First-principles data

Q: What does PBEsol on HSE06 geometries give for the $\mathrm{C_{Al}}$–$\mathrm{V_{Al}}$ pair in α-alumina (charge +2, spin 2, about C1 symmetry, nucleus: Al with 6 O at 1.89 to 1.94 Å, part of the defect, 3.69 Å from the atom with the most spin) (remark: the ground state is unsure)?
A: The e²qQ/h of ²⁷Al is 3.40 MHz and the ∫(ρ↑ − ρ↓) dV over the atom's Voronoi cell is 0.000 electrons.